[r²SCAN] EuGa3Nb12O35F in P1, (001) surface (remark: perhaps lowered by a distortion): surface energy = 0.72 J/m^2
[r²SCAN] orthorhombic Hf2LiN3 in Immm, (001) slab: surface energy = 1.36 J/m^2
[r²SCAN] tetragonal Pt2Rh2Ni in I4/mmm, (001) slab: surface energy = 2.39 J/m^2
[r²SCAN] SrLaZnNbO6 in P21, (112) surface: surface energy = 1.15 J/m^2
[r²SCAN] monoclinic Al6ZnOs4Si in C2, (101) slab: surface energy = 2.24 J/m^2
[r²SCAN+U+rVV10] CuV2O6 in P-1, (010) surface: surface energy = 0.37 J/m^2
[r²SCAN] tetragonal TiBa3O5 in I4/mcm, (301) slab (remark: may be polar): surface energy = 0.78 J/m^2
[r²SCAN] rhombohedral MoTeO6 in R-3, (10-11) slab: surface energy = 1.08 J/m^2
[r²SCAN+rVV10] orthorhombic GaLaSb2 in C2221, (151) slab: surface energy = 0.87 J/m^2
[r²SCAN+rVV10] tetragonal SnGe4 in I41/a, (121) slab: surface energy = 1.16 J/m^2
[r²SCAN+rVV10] tetragonal SnPt2Sc2Te in P-4m2, (112) slab: surface energy = 1.51 J/m^2
[r²SCAN] monoclinic Pa4CuTl11F32 in Pm, (011) slab (remark: may be polar): surface energy = 0.17 J/m^2